* D022 HfAl3 in I4/mmm: PBE lattice constant a 3.944 Å, lattice constant c 8.924 Å [measured: a = 3.893, c = 8.925 Å (D022)]
* orthorhombic ordered Mg0.2Zn0.8S in Imm2, (100)-oriented surface, 3.8-Å-thick slab: r2SCAN electron affinity 2.97 eV
* GeBi2Te4 in R-3m: LDA calculated smallest direct gap 0.520 eV [measured: band gap = 0.19 eV (trigonal)]
* monoclinic Al5PAs2Sb2 in Cm, point defect V_Al⁰ (next to 1 As, 1 P and 2 Sb), 30-atom supercell: PBE mean outward shift of the defect site's first shell of neighbours -0.251 Å, largest shift of a host atom 0.433 Å
* monoclinic Nb2O5 (niobium pentoxide) in P21/m, two-dimensional crystal, 1 ML: PBE electron affinity 6.48 eV [measured: Nb2O5 (phase not stated): electron affinity = 4.25 eV]
* CaAu2Cd in Fm-3m, Ag substituting for Au, 1 in 16: r2SCAN lattice constant a 6.970 Å, mean distance from the doped site to its 8 nearest neighbours 3.046 Å, change in volume per atom 0.099 %
* trigonal ordered InSe0.5S0.5 in P3m1, two-dimensional crystal, 3 monolayers: GLLB-SC electron effective mass 0.20 m_e
* ordered Bi2Se0.5Te2.5, point defect V_Te⁰ (site 1 of 3) in a sheet, 20-atom supercell: PBEsol (remark: doubtful) ionization potential 4.91 eV